Task: estimate the PBEsol result for the point defect Mn_Nb (site 1 of 3) in Nb5Mo (P4/mmm) (1 out of 20).
Answer: energy of substitution 0.01 eV

Q: What does MS-B86bl give for the point defect Ga_i^{0} in Ba2AgGa4Ge3 (P-4m2) (periodic cell with 30 atoms)?
A: The electronic density of states near the Fermi level (within about 0.4 eV) is 0.341 states/eV per atom.

Q: What does r2SCAN give for the point defect Hf_Ti in TiMoSi (P31m) (1 out of 9)?
A: The energy of substitution is -0.03 eV.

Q: What does MS0 give for Fr2MoCl6 (Fm-3m)?
A: The electronic density of states near the Fermi level (within about 0.4 eV) is 0.451 states/eV per atom, the spin polarization around the Fermi energy is 100 % and the maximum local spin moment is 1.753 μ_B.

Q: What does PBEsol+DMFT give for the point defect Ge_Ga in D03 Fe3Ga (Fm-3m) (1 out of 8)?
A: The largest paramagnetic-state d-shell local moment at long times is 2.370 μ_B and the largest instantaneous d-electron local moment is 2.642 μ_B.

Task: estimate the HISS result for a (010) slab of Zr2CrN3 (Immm) (9.0 Å thin film).
Answer: net magnetic moment μ 0.41 μ_B/atom

Task: estimate the r2SCAN result for the point defect Cu_Si^{0} (next to 4 Ir and 1 Si) in Sr2Ir2CuSi3 (Amm2) (periodic cell with 32 atoms).
Answer: electronic density of states near the Fermi level (within about 0.4 eV) 0.388 states/eV per atom

Task: estimate the AM05 result for a neutral Au vacancy in Ba2AgAuSb2 (P-6m2) (24-atom cell, from the pure elements) (remark: doubtful: it includes the strain energy of another functional's geometry).
Answer: defect formation enthalpy ΔH_f 0.86 eV

Task: estimate the BEEF-vdW result for Sc4RuRh2Sn (R-3m).
Answer: electronic density of states near the Fermi level (within about 0.4 eV) 0.532 states/eV per atom

Task: estimate the r2SCAN result for Ni4Bi2Sb2AsP3 (P1).
Answer: avg. distance from P to its 3 NNs 2.333 Å

Task: estimate the LDA result for Si substituting for P (site 1 of 5) in Ga5AlP5As (P3m1) (1 in 15) (remark: doubtful: it includes the strain energy of another functional's geometry).
Answer: energy of substitution 1.57 eV

Q: What does PBEsol give for the (100) surface of La2Rh2In (P4/mbm) (7.6 Å film)?
A: The electronic density of states near the Fermi level (within about 0.2 eV) is 0.515 states/eV per atom.

Q: What does r2SCAN+SOC give for the point defect As_C (site 1 of 6) in Nb2WSi3C6 (P3m1) (1 out of 24)?
A: The electronic density of states near the Fermi level (within about 0.4 eV) is 0.272 states/eV per atom.

Task: estimate the LDA result for the point defect Fe_Ni in V2NiSi2 (C2/m) (1 out of 6) (remark: doubtful: it includes the strain energy of another functional's geometry).
Answer: energy of substitution 0.61 eV

Q: What does LDA give for a two-dimensional crystal of CoPtSe4 (P2/m) (1 layer thick)?
A: The computed bandgap is 0.00 eV.

Q: What does HSE06 give for Sc8C3N (R-3m)?
A: The electronic density of states near the Fermi level (within about 0.4 eV) is 0.340 states/eV per atom.

Q: What does LDA give for BeS (P-3m1)?
A: The hole eff. mass (directional harmonic avg.) is 0.729 m_0.

Q: What does PBEsol give for the point defect Au_Mg^{0} (site 2 of 2) in Mg2Au (Pnma) (Au-rich limit, 24-atom supercell)?
A: The defect formation enthalpy ΔH_f is -0.88 eV.

Task: estimate the rev-vdW-DF2 result for a (100) slab of CuGe2P3 (Imm2) (7.6 Å thin film).
Answer: electronic density of states near the Fermi level (within about 0.2 eV) 0.194 states/eV per atom

Q: What does r2SCAN give for the point defect V_Al^{0} (6-fold site) in Sc3Cu2Al7 (C2/m) (periodic cell with 36 atoms)?
A: The electronic density of states near the Fermi level (within about 0.4 eV) is 0.447 states/eV per atom.

Q: What does HSE06 give for a (11-20) slab of Zr4CSb2As (~7 Å thick, outermost Sb replaced by Bi)?
A: The electronic density of states near the Fermi level (within about 0.2 eV) is 0.507 states/eV per atom.

Q: What does HSE06 give for the point defect V_Mg^{0} in MgPt2Ni (P4/mmm) (periodic cell with 32 atoms)?
A: The maximum local spin moment is 1.401 μ_B.

Q: What does HSE06 give for K4Pd2H6BrCl (Imm2)?
A: The average Br nearest-neighbor distance is 2.600 Å.

Q: What does PBEsol+D3(BJ) give for a (100) slab of Mg4CuZn (approximately 13 Å thick)?
A: The computed bandgap is 0.00 eV.